Computed values

## (10-11)-oriented Ni2CuAl4 surface in R-3m, #166, t_film = 10.4 Å
LDA results
workfunction: 4.42 eV

## ZrMnFeP2 in I-4m2, neutral P-on-Mn antisite, 25-atom cell
PBEsol+DMFT results
largest long-lived d-shell local moment in the paramagnetic state: 0.168 μB
maximum instantaneous local moment of a d shell: 1.789 μB

## Sr3Gd4O9 in R3, #146, neutral O vacancy defect (site 1 of 3), simulation box of 32 atoms
PBEsol results
average outward displacement of the defect's nearest neighbors: 0.111 Å
maximum atomic displacement in the host lattice: 0.195 Å

## ordered AgAl0.25In0.25Ga0.5S2 in C2/m, #12
SG4 results
orientationally averaged effective hole mass (harmonic average): 0.817 m_e

## MgIn2Po4 in I-4, #82, Na on the Mg site, 1 in every 5 substituted
r²SCAN+SOC results
remark: doubtful: it includes the strain energy of another functional's geometry
ΔE_sub: 0.17 eV

## ordered In0.625Al0.375As in Pm, #6
HSE06 results
calculated max. energy gap near EF: 1.208 eV
calculated highest occupied to lowest unoccupied eigenvalue gap: 1.208 eV

## SrO2 in Pnma
AM05 results
calculated Eg: 2.62 eV

## Sc8Ru2Al in Cm, #8
HISS results
density of states within about 0.4 eV of the Fermi energy: 0.489 states/eV per atom

## (1 1 0)-oriented B2 LaAg surface, t_film = 10.6 Å
MS0 results
calculated Eg: 0.00 eV
experiment: bulk LaAg (Pm-3m): band gap = 0 eV (a metal, no gap)

## (0 1 0)-oriented Sc6O5 surface in C2/m, #12, t_film = 4.7 Å
HSE06 results
workfunction: 2.88 eV

## (1 1 0)-oriented MnPd4 surface in I4/m, #87, t_film = 12.9 Å
PET-OMat-S (machine-learned potential) results
remark: not the ground state
γ_surf: 1.81 J/m2

## Pd6Au5In in Immm, #71
r²SCAN+SOC results
density of states within about 0.4 eV of the Fermi energy: 0.438 states/eV per atom

## Pd5Cu5B2 in F-43m, #216, neutral Pd vacancy defect (14-fold site), 24-atom supercell, referenced to the pure elements
PBEsol results
E_f: 2.21 eV

## (0 0 1)-oriented Ba2HfO4 surface in I4/mmm, #139, t_film = 20.0 Å
HSE06@PBE results
remark: doubtful: the cell, or its vacuum, may be too small for this result
calculated Eg: 4.07 eV

## ordered W0.5Mo0.5S0.5Se1.5, In on the W site in a sheet, 1 in every 6 substituted
MS0 results
remark: doubtful
electron affinity χ: 5.17 eV

## (1 1 0)-oriented Ti5Ru4Al surface in P4/mmm, #123, t_film = 6.5 Å
PET-MAD-S 1.6 (machine-learned potential) results
γ_surf: 2.47 J/m2